DFT results

DFT (PBEsol) predicts that Sc at the coincidence interface of Mo(110) with TiN(001) (one solute atom per 0.84 nm², matched at 12:10 surface cells, rotated by 26.2°, TiN strained by -1.9% and -4.1%) (remark: the same calculation in r2SCAN missed its lab check; an idealized interface, with no sites tried inside the TiN; the fracture surfaces are metastable) has a Rice-Wang change in the work of separation per solute atom (negative if embrittling) (solute on the TiN fracture surface) of 2.65 eV.
ωB97M-V//ωB97X-D3(BJ) predicts that the gas-phase silylation GeH4 + Si2Cl6 → GeH3SiCl3 + SiHCl3 has a Eckart tunneling factor at the highest transition state (100 °C) of 1.1, a Eckart tunneling factor at the highest transition state (200 °C) of 1, a Eckart tunneling factor at the highest transition state (300 °C) of 1 and a Eckart tunneling factor at the highest transition state (400 °C) of 1.
transition-state theory on ωB97M-V//r2SCAN+rVV10 gives the reaction O-Ni(C5H5)* + N2H4 → O-Ni(NHNH2)* + CpH (co-reactant's ligand exchange; following O-H* + NiCp2 → O-Ni(C5H5)* + CpH; the grafted Ni is bonded to one O of the surface) on hydroxylated α-cristobalite SiO2(101) with 4.9 single silanols per nm² (lateral cell area of 1.63 nm²) (remark: r2SCAN+rVV10 missed its lab check on barriers) a log10 of the rate constant of crossing the barrier in s⁻¹ (from the adsorbed state, 400 °C) of -0.8.
r2SCAN meta-GGA gives an In atom (bonded to 5 O at 2.04 to 2.21 Å) in amorphous indium-gallium oxide (2:1 In:Ga) (quenched structure 6, no defects) (remark: such values missed their lab check, which had only other elements; a learned potential made the glass) a quadrupole coupling C_Q of ¹¹⁵In of 236 MHz and a field-gradient asymmetry η of 0.58.
r2SCAN+rVV10 with HSE06 band edges gives interstitial Ru in stibnite Sb2S3 [Pnma] (in the growth that favours it most, with chemical potentials relative to the elements of -1.16 eV for Ru) (remark: a lower state may be missing; not checked against measurements) a formation energy with Fermi level at valence band top (charge -1) of 3.79 eV, a formation energy with Fermi level at valence band top (charge -2) of 4.75 eV, a formation energy with Fermi level at valence band top (charge -3) of 6.70 eV, a formation energy with Fermi level at valence band top (charge -4) of 7.70 eV and a formation energy with Fermi level in mid gap of 1.88 eV.
r2SCAN meta-GGA gives an O atom (bonded to 2 In, 1 Ga and 1 Zn; to 1 In, 1 Ga and 2 Zn without the defect; 2.00 Å from the defect) at an O vacancy with one H 4.0 Å away (charge +1; as H on metal; the missing O was bonded to 1 In and 2 Zn; the metals nearest to the vacant site are Zn at 1.8 Å, In at 2.2 Å, Zn at 2.3 Å, In at 2.8 Å and Ga at 3.1 Å) in a-InGaZnO4 obtained at a quenching rate of 270 K ps⁻¹ (remark: not checked against measurements; a learned potential made the glass; includes a lasting rearrangement of the glass; without the cell's charged background, about 0.2 eV higher per unit of positive charge; with the core hole its sign may differ) an initial-state O 1s binding-energy shift (relative to its element's mean in the defect-free film) of 0.54 eV and an initial-state O 1s binding-energy shift (relative to the same atom without the defect) of -0.03 eV.
HSE06 hybrid DFT gives a S atom occupying an O lattice site (S_O) in monoclinic zirconia [P2_1/c] (charge +3, spin 1/2, on the O site with 3 Zr at a mean 2.09 Å, about C1 symmetry, nucleus: Zr with 7 O at 2.02 to 2.38 Å, 3.46 Å from the atom with the most spin) (remark: this charge is never the stable one; the isotropic part lacks core polarization) an axial ⁹¹Zr hyperfine coupling b (A∥ = a + 2b) of -1.77 MHz.
r2SCAN meta-GGA predicts that an O atom (bonded to 2 Ga and 1 Zn; 3.23 Å from the defect) at an O vacancy holding two H (charge +2; as one H on metal and a hydroxyl; the missing O was bonded to 3 Ga; nearest metals Ga at 1.8 Å, Ga at 2.0 Å, Ga at 2.2 Å, Ga at 3.1 Å and Zn at 3.6 Å) in amorphous gallium-zinc oxide (5:1 Ga:Zn) (remark: not checked against measurements; a learned potential made the glass; without the cell's charged background, about 0.2 eV higher per unit of positive charge; with the core hole its sign may differ) has an initial-state O 1s binding-energy shift (relative to its element's mean in the defect-free film) of 0.22 eV and an initial-state O 1s binding-energy shift (relative to the same atom without the defect) of -0.04 eV.
HSE06 on r2SCAN geometries gives InP (F-43m) with Al on 6.25% of the In sites (1.2×10²¹ cm⁻³) (periodic array of neutral dopants, at the undoped r2SCAN+rVV10 lattice, no spin-orbit coupling) (remark: not checked against measurements) a shift of the valence band edge on doping (aligned at the host's cores) of -0.044 eV, a spectral weight kept by the valence band edge of 97 %, a share of the valence band edge on Al of 0.6 %, a shift of the conduction band edge on doping (aligned at the host's cores) of 0.014 eV, a spectral weight kept by the conduction band edge of 100 % and a share of the conduction band edge on Al of 1.7 %.
LAK on r2SCAN geometries gives an In atom (neighbours O at 2.09, 2.11, 2.15, 2.17 and 2.34 Å; nearest metal Ga at 3.04 Å; 4.83 Å from the defect) at an O vacancy with two H 2.4 and 2.7 Å away (charge +1; as H2; the missing O was bonded to 1 In, 1 Ga and 1 Zn; the metals nearest to the vacant site are Ga at 2.0 Å, Zn at 2.0 Å, In at 2.9 Å, Ga at 3.1 Å and Ga at 3.2 Å) in amorphous mixed oxide of indium, gallium and zinc in the atomic proportions 1:2:1 (remark: not checked against measurements; a learned potential made the glass; the isotropic part lacks core polarization; this form is never the stable one in HSE06) an isotropic ¹¹⁵In hyperfine coupling of 93.0 MHz, a principal ¹¹⁵In hyperfine value (smallest in size) of 92.0 MHz, a principal ¹¹⁵In hyperfine value (middle in size) of 92.0 MHz and a principal ¹¹⁵In hyperfine value (largest in size) of 94.0 MHz.
ωB97M-V//ωB97X-D3(BJ) gives an intermediate of the gas-phase reaction Al(CH3CH(CH3)O)(CH3)2 + Si(OH)3(Si(OH)3) → Al(CH3CH(CH3)O)(Si(OH)3)(CH3) + Si(OH)3(CH3) (singlet, whose only reacting bonds are the old Si-Si and the new Si-C; second reactant: a molecular model of an oxygen vacancy, which is an Si-Si bond; surface modeled: silica) (remark: not checked against measurements) an enthalpy at 298 K relative to the separated reactants of -123.9 kJ/mol.
r2SCAN+rVV10 predicts that an isolated S adatom on a 1T-ZrS2 monolayer (remark: not checked against measurements) has an adsorption energy from the free atom (negative if bound) of -2.289 eV.
TASK on r2SCAN geometries gives Si3Ge (P-4m2) with C on 1.04% of the Si sites (3.8×10²⁰ cm⁻³) (ordered alloy, periodic array of neutral dopants, site beside 4 Si, at the undoped r2SCAN lattice, site symmetry -42m, no spin-orbit coupling) (remark: not checked against measurements; another form is close in energy, and other methods may prefer it) a number of free carriers per dopant in the host's bands of 0.00.
r2SCAN meta-GGA predicts that V on Mo's site in Mo2N [I41/amd] (remark: not checked against measurements; the host's order may not be its lowest; the perfect host can distort, which makes this less sure; the ideal crystal is unstable in this method) has a solution energy (against bulk V and bulk Mo) of -1.18 eV.
PBEsol on r2SCAN geometries gives a La atom occupying a Ti lattice site (La_Ti) in titanium diboride [P6/mmm] (remark: not checked against measurements; may not be converged with the cell's size) a solution energy (against bulk La and bulk Ti) of 7.36 eV.
PBEsol ΔSCF on r2SCAN+rVV10 geometries gives a C atom (bonded to H, 2 C and Ru; one of 7 alike) of intact adsorbed Ru(EtCp)2 on (2×2)-O/Ru(0001) (0.25 ML, hcp hollow) (θ = 0.99 nm⁻²) (remark: not checked against measurements; the hole is probably overscreened in this small cell) a core-level C 1s binding-energy shift (relative to C bonded to H, 2 C and Ru in gaseous Ru(EtCp)2, a mean over 7 such atoms, after adding the adsorbate-free surface's work function) of 0.09 eV.
rev-vdW-DF2 gives the band of the bend of IrH bonded to 9 Ir (the higher in wavenumber of 2 such; one mode per cell) at the reacting site before the step Br* + H* → HBr (earlier: HBr dissociates at a bond to H) on adsorbate-free Ir(111) (A_cell = 1.0 nm²) (remark: such values missed their lab check in r2SCAN+rVV10) a harmonic wavenumber of 445 cm-1.
r2SCAN meta-GGA gives Ru migration by the vacancy mechanism in Mo3Si [Pm-3n] (on Mo's site, paired with a vacancy of Mo) a Bader charge of Ru (at the transition state) of -0.60 e, a magnetic moment of Ru (at the transition state) of 0 μB, a relaxation volume (at the transition state) of -4.0 Å³, a shortest Ru-Mo distance (at the transition state) of 2.48 Å and a shortest Ru-Si distance (at the transition state) of 2.52 Å.
rev-vdW-DF2 gives AlH(CH3) adsorbed on Al-terminated RuAl(100) precovered with 6.5 CH3 per nm² (1.07 nm² cell) a net Bader charge on the adsorbate of 0.30 e, a work function change on adsorption of -0.19 eV and a highest harmonic wavenumber of the adsorbate of 3053 cm-1.
HSE06 ΔSCF gives an Al atom (bonded to 3 N at 1.85 to 1.86 Å; 2.0 Å from the defect's centre; 6.1 Å into the Al0.25Ga0.75N from the interface at the N face (000-1) of GaN) at an N vacancy (charge +1; 6.1 Å into the Al0.25Ga0.75N from the interface at the Ga face (0001) of GaN) in a stack of epitaxial Al0.25Ga0.75N on GaN(0001) with no misfit strain relaxation (remark: atoms' shifts narrowly missed their lab check; one small model of the interface; the alloy is an ordered stand-in; the frozen core made Al's shifts 12% off in test molecules) a core-level Al 2p binding-energy shift (relative to the same atom without the defect) of 0.83 eV.
r2SCAN meta-GGA gives an O atom (bonded to 1 Ga and 2 Zn; 3.89 Å from the defect) at interstitial H (charge +1; as a hydroxyl; nearest metals Zn at 2.3 Å, Zn at 2.3 Å, Ga at 2.4 Å, Zn at 2.5 Å and Ga at 3.0 Å) in amorphous gallium-zinc oxide (1:1 Ga:Zn) (remark: not checked against measurements; a learned potential made the glass; without the cell's charged background, about 0.2 eV higher per unit of positive charge; with the core hole its sign may differ) an initial-state O 1s binding-energy shift (relative to its element's mean in the defect-free film) of -0.28 eV and an initial-state O 1s binding-energy shift (relative to the same atom without the defect) of 0.11 eV.
ωB97M-V//ωB97X-D3(BJ) predicts that the gas-phase dissociation MoF5(hmds)⁻ → MoF4(hmds) + F⁻ (hmds: bis(trimethylsilyl)amido) (remark: not checked against measurements) has a dissociation energy at 0 K of 3.58 eV.
HSE06 hybrid DFT gives Ru on Ga's site in luzonite Ga3AlAs4 [P-43m] (an ordered alloy) a zero phonon line (electron capture at charge +1) of 0.96 eV, a relaxation energy (electron capture at charge +1) of 0.18 eV, a mean phonon energy (electron capture at charge +1) of 22 meV, a lower bound on the Huang Rhys factor (electron capture at charge +1) of 8.2, a classical barrier to nonradiative capture (electron capture at charge +1) of 0.84 eV and an emission peak if radiative (electron capture at charge +1) of 0.78 eV.
HSE06 on r2SCAN+rVV10 geometries gives monoclinic (P21/c) HfO2 with Si on 6.25% of the cation sites and Ti on 6.25% of the cation sites (stress-free, one quasi-random Hf28Si2Ti2O64 cell) (remark: not checked against measurements; the polar phase is strongly distorted; a more distorted form of the stress-free monoclinic phase is lower) a highest filled level relative to the polar Pca21 phase's (aligned at the anions) of 0.08 eV and a lowest empty level relative to the polar Pca21 phase's (aligned at the anions) of 0.04 eV.